1. tellurium(IV) fluoride [P212121]: r2SCAN+rVV10 enthalpy of formation -2.27 eV per atom [experimental value: formation enthalpy -1032.2 kJ/mol (298 K)]
2. LiCeOs2B8 [Amm2]: r²SCAN enthalpy of formation -0.36 eV per atom
3. BiAuOS [Cmme]: r2SCAN+rVV10 enthalpy of formation -0.72 eV per atom
4. ZnSc2S4 thiospinel: HSE06+D3 enthalpy of formation -1.87 eV per atom
5. NaAuGe [Pnma]: r²SCAN enthalpy of formation -0.29 eV per atom
6. Lu4Ni2C5 [Pmm2]: r²SCAN enthalpy of formation -0.51 eV per atom
7. GdAlSi [I41md]: r²SCAN enthalpy of formation -0.66 eV per atom
8. PtPb4 [P4/nbm]: r²SCAN enthalpy of formation -0.17 eV per atom